Calculated properties

At the HISS level, H_i in a-In-Ga-Zn-O (In:Ga:Zn = 2:3:1) (mean over sites) (remark: a learned potential made the glass; not checked against measurements; only 13 of 32 sites gave a value; in r2SCAN it would probably ionise first at some sites; a larger cell would probably lower r2SCAN's barrier at some sites) shows a lowest single-hop barrier (charge -1, from H on metal to a hydroxyl) of 1.33 eV.
According to optB88-vdW//rev-vdW-DF2, the elementary step SiHN(C(CH3)(NCH3))(CH3)* → SiH* + Me-amd* on CsCl-structured RuSi(110) with mixed Ru/Si termination (Me-amd: N,N'-dimethylacetamidinate) (remark: not checked against measurements) has a reaction energy (each species adsorbed separately) of 0.43 eV.
According to rev-vdW-DF2 with HSE06 band edges, Pb-site Mo in Pb2ZrTiO6 (PZT 50/50) in R3m (on the 3a site with 9 O neighbours at a mean 2.77 Å, with the pure elements as reservoirs) (remark: a lower state may be missing; not checked against measurements) has a formation energy with Fermi level in mid gap of 0.76 eV and a most stable charge with Fermi level in mid gap of 3 e.
At the r²SCAN-D4//ωB97X-D3(BJ) level, the gas-phase dissociative ionization e⁻ + i-C3F7 → CF3CF⁺ + CF3 + 2 e⁻ (parent molecule: heptafluoroisopropyl radical) (remark: not checked against measurements) shows a thermochemical threshold energy at 0 K of 13.93 eV.